DFT results

GFN1-xTB (tight binding) predicts that ordered AlP₀.₆As₀.₄ in C2, monoclinic has a shear modulus (Hill average) of 34.67 GPa, a Young's modulus (Hill average) of 89.15 GPa, a Poisson's ratio (Hill average) of 0.286, a Vickers hardness (empirical estimate) of 5.234 GPa, a longitudinal speed of sound in a polycrystal of 6.285 km/s and a transverse speed of sound in a polycrystal of 3.441 km/s.